According to GGA-PBE, ScZnAlO4 (space group #160) (-1% isotropic strain within the (0001) plane) has a calculated bandgap of 3.16 eV.